DFT results

When the LaPd4Sn2(101) surface [I4/mcm, no. 140] (d_slab = 11.7 Å) is calculated with PBEsol, the surface energy is 1.33 J/m².

We ran HSE06 on the ZnInF6(11-20) surface [R-3, no. 148] (d_slab = 10.5 Å) (remark: doubtful: it includes the strain energy of another functional's geometry) and found that its surface energy is 0.36 J/m².

We ran r²SCAN on the TaNb3O8(001) surface [Immm, no. 71] (d_slab = 7.0 Å) (remark: doubtful: the cell may not be fully relaxed) and found that its surface energy is 1.13 J/m².

We ran PET-MAD-S 1.6 (machine-learned potential) on the (110) surface of Mg2ZrRh [P4mm] (9.2 Å film) and found that its surface energy is 1.27 J/m².

We ran GAM on the (10-10) surface of C14 Laves phase ScTc2 [P63/mmc] (4.5 Å film) (remark: doubtful: it includes the strain energy of another functional's geometry) and found that its surface energy is 2.45 J/m².

We ran LDA on the diindium trioxide(11-20) surface [R-3, no. 148] (d_slab = 5.5 Å) (remark: doubtful: it includes the strain energy of another functional's geometry) and found that its surface energy is 1.37 J/m².

When the (0001) surface of Mg3YCu3 [P63/m] (10.9 Å film) is calculated with SOGGA (remark: doubtful: it includes the strain energy of another functional's geometry), the surface energy is 1.17 J/m².

We ran PBEsol on the uranium dodecaboride(001) surface [Fm-3m, no. 225] (d_slab = 11.1 Å) and found that its surface energy is 4.17 J/m².

We ran PBEsol on the Cs2AgCl(001) surface [Cmcm, no. 63] (d_slab = 14.6 Å) and found that its surface energy is 0.20 J/m².

When the (001) surface of Ag2SO3 [P21/c] (14.1 Å film) is calculated with PBEsol, the surface energy is 0.29 J/m².

We ran r2SCAN+SOC on the VIr2Al8(001) surface [Immm, no. 71] (d_slab = 11.1 Å) and found that its surface energy is 2.12 J/m².

We ran HISS on the YbPt2B(11-20) surface [P6_222, no. 180] (d_slab = 8.9 Å) (remark: doubtful: it includes the strain energy of another functional's geometry) and found that its surface energy is 1.57 J/m².